{"formula": "Na3Li(SO4)2", "sg": "P-4", "case": "pair: Li Na", "xc": "a learned potential", "energy cost of the most favorable two-atom site exchange (ML potential) [eV]": -0.63, "relative energy of the lowest alternative ordering in a small cell (MLIP) [meV/atom]": -17}